DFT results

According to HISS, interstitial H near the interfaces of the HfO2/SiO2 stack on Si(110) (2.7 Å into the amorphous SiO2 from interface 3, the second interface of SiO2 with HfO2, bonded to 1 O at charge +1, bonded to 1 Hf at charge -1) (remark: one site in one model; shallow levels aren't counted; its depth differs with its charge) has an energetically favored charge state with EF at the VBM of silicon of 1 e and a q at EF = E_CBM of Si of -1 e.
At the HISS level, interstitial hydrogen near the interface between SiO2 and Si(111) (2.0 Å from interface 2 in a-SiO2, bonded to 1 O for q = +1 and to 1 H for q = -1) (remark: one site in one model; shallow levels aren't counted; the defect moves or rebonds away from this site) shows an energetically favored charge state with EF at the VBM of silicon of 1 e and a q at EF = E_CBM of Si of -1 e.